First-principles data

formula, space group, functional, result
C12H10BiI3N2, P-1, r²SCAN+rVV10, electron mass (at 12° from [110]) 2.5 m_e; electron mass (at 24° from [1−11]) 3.3 m_e; electron mass (at 17° from [10−1]) 21 m_e
TiSn2V3(PO4)6, P1, r²SCAN+U, electron mass (at 12° from a) 13 m_e; electron mass (at 4° from the normal to the ab plane) 24 m_e; electron mass (at 18° from the normal to the ac plane) 46 m_e
ZrTiRh2Sb2, Pm, DFT-r2SCAN, electron mass (normal to the ab plane) 0.55 m_e; electron mass (along b) 0.94 m_e; electron mass (along a) 0.99 m_e
Nd2Mo4O15, P-1, DFT-r2SCAN, electron mass (at 4° from a) 21 m_e
Fr2LiAsO4, Cmc21, DFT-r2SCAN, electron mass (along b) 0.33 m_e; electron mass (along c) 0.37 m_e; electron mass (along a) 0.39 m_e
La2BiCuSe5, Cmc21, r²SCAN+rVV10, electron mass (along a) 0.43 m_e; electron mass (along b) 0.48 m_e; electron mass (along c) 0.55 m_e
CsLi2BiI6, R-3, r²SCAN+rVV10, electron mass (in the ab plane) 2.2 m_e; electron mass (along c) 3.6 m_e
C10H13BrO4S, P-1, r²SCAN+rVV10, electron mass (at 4° from the normal to the ac plane) 12 m_e; electron mass (at 19° from [10−1]) 39 m_e
C7H4AgBrO3, P21/c, r²SCAN+rVV10, electron mass (along a) 2.1 m_e; electron mass (along b) 6.1 m_e
BaSrBiSbO6, R3, DFT-r2SCAN, electron mass (in the ab plane) 0.43 m_e; electron mass (along c) 0.42 m_e
K3NpSb2Se6, C2/m, r²SCAN+rVV10, electron mass (along a) 0.47 m_e; electron mass (along b) 0.48 m_e; electron mass (normal to the ab plane) 11 m_e
Fe2V3Sb(PO4)6, P1, r²SCAN+U, electron mass (at 4° from b) 11 m_e
K2Zn(H2P2O7)2·2H2O, P-1, DFT-r2SCAN, electron mass (at 8° from [011]) 0.50 m_e; electron mass (at 15° from [11−1]) 0.52 m_e; electron mass (at 16° from [1−10]) 0.55 m_e
CaCuO2, P21/m, DFT-r2SCAN, electron mass (along b) 0.94 m_e; electron mass (at 10° from [101]) 5.2 m_e; electron mass (at 26° from [10−1]) 14 m_e
HgP2, R3m, r²SCAN+rVV10, electron mass (in the ab plane) 0.19 m_e; electron mass (along c) 0.36 m_e
Sr2MgMoN4, Pmmn, DFT-r2SCAN, electron mass (along a) 0.67 m_e; electron mass (along b) 0.87 m_e; electron mass (along c) 1.5 m_e
Li2MgPd3O8, R-3m, DFT-r2SCAN, electron mass (in the ab plane) 1.7 m_e; electron mass (along c) 1.3 m_e
KUBS4, P21/m, DFT-r2SCAN, electron mass (along a) 2.3 m_e; electron mass (along b) 3.6 m_e
CaMn2O4, Cmcm, r²SCAN+U, electron mass (along a) 0.40 m_e; electron mass (along c) 1.1 m_e; electron mass (along b) 2.1 m_e
C10H12N8O4, C2/c, r²SCAN+rVV10, electron mass (along b) 4.2 m_e
C11H16N2O2SiW, P-1, r²SCAN+rVV10, electron mass (at 20° from [110]) 35 m_e
Tl2Ce2NpS6, C2/m, r²SCAN+rVV10, electron mass (along b) 9.5 m_e; electron mass (at 2° from a) 12 m_e; electron mass (at 2° from the normal to the ab plane) 26 m_e
C15H11F3N2O2Pd, Cc, r²SCAN+rVV10, electron mass (along b) 1.1 m_e; electron mass (along c) 5.2 m_e
Pb2Mn(BO3)2, C2/m, r²SCAN+U, electron mass (at 4° from the normal to the bc plane) 0.37 m_e; electron mass (at 4° from c) 0.58 m_e; electron mass (along b) 0.71 m_e